Simulation summary

compound  functional  remark  substitution energy of Sb for Al (Sb referenced to gas-phase SbH3 minus 3/2 H2, Al to solid Al) [eV]
substitutional Sb at the Al site 4.1 Å below the Al/Co-terminated CoAl(110) surface  RPBE on rescaled rev-vdW-DF2 geometries  the same calculation in rev-vdW-DF2 missed its lab check on pure metals  1.10